Simulation summary

Formula, Functional, Remark, n(633 nm)
amorphous Sn0.64Zn0.24Al0.12O1.7, r2SCAN with HSE06's shift, a learned potential made the glass, 2.006
amorphous Zn0.4In0.36Sn0.24O1.42, r2SCAN with HSE06's shift, a learned potential made the glass, 2.113
"amorphous silicon-nitrogen (50 at.% Si and 50 at.% N, 2.738 g/cc)", r2SCAN with HSE06's shift, a learned potential made the glass; this method failed a lab check: refractive index, 2.425
amorphous Si56La32Al12 oxide, r2SCAN with HSE06's shift, a learned potential made the glass, 1.720